Calculations on a 4-atom Fe cluster on monolayer MoSe2 (unreacted with the surface) with HSE06+D3(BJ)//r²SCAN+rVV10 (remark: the same calculation in r2SCAN+rVV10 missed its lab check; rests on an intact structure that is metastable against reacting with the surface; the program warned about an electronic state; the flat form isn't level) yield an energy of the heaped or upright form relative to the flat-lying form of 0.04 eV.